First-principles data

Crystal & Space group & System & Theory & Share of the heat-carrying phonons' scattering that is by four-phonon collisions at 600 K by the Boltzmann equation in r2SCAN+U [%] & Free path beyond which half of the heat is carried at 600 K by the Boltzmann equation in r2SCAN+U [nm] \\
\hline
orthorhombic LaCr$_3$O$_6$ & Cmcm, #63 & temperature: 600 & r²SCAN+U & 5.8 & 14.7 \\